Calculated properties

RPBE on r²SCAN geometries predicts that vacancy-mediated migration of Au in PtAl2 (space group Fm-3m, no. 225) (on Al's site, paired with a vacancy of Al) (remark: not checked against measurements) has a vacancy–solute binding energy, positive for attraction of 0.06 eV.
r²SCAN with semicore states gives an O atom (bonded to 1 In and 2 Ga at 1.89 to 2.09 Å) in amorphous InGaO_x (In/Ga = 1/2) (defect-free, quenched sample 5) (remark: such values missed their lab check; a learned potential made the glass) a ¹⁷O quadrupole coupling constant (C_Q) of 4.54 MHz.
transition-state theory on RPBE with r²SCAN+rVV10's prefactor predicts that a single Cu adatom at a close-packed step of Pt(100) (remark: the same calculation in r2SCAN+rVV10 missed its lab check on barriers) has a jump rate per path over the step edge to the lower terrace at 25 °C of 9.7 s⁻¹, a jump rate per path over the step edge to the lower terrace at 100 °C of 2100 s⁻¹, a jump rate per path over the step edge to the lower terrace at 250 °C of 950000 s⁻¹ and a jump rate per path over the step edge to the lower terrace at 400 °C of 2.8e+07 s⁻¹.
r2SCAN gives C_i at the mixed-type threading dislocation (b = a+c) in AlN (space group P63mc, no. 186) (Burgers vector 1/3⟨11-23⟩, line along [0001], glide plane (1-100), lowest core structure found, one defect per 10.0 Å of line) (remark: not checked against measurements) a Fermi level above the bulk VBM at which the defect at the core changes between charge states +2 and 0 of 2.19 eV, a Fermi level above the bulk VBM at which the defect at the core changes between charge states 0 and -1 of 2.35 eV, a Fermi level above the bulk VBM at which the defect at the core changes between charge states -1 and -2 of 3.02 eV, a bulk defect level (+2/+1) above Ev of 1.46 eV, a bulk defect level (+1/0) above Ev of 2.20 eV and a bulk defect level (0/-1) above Ev of 3.11 eV.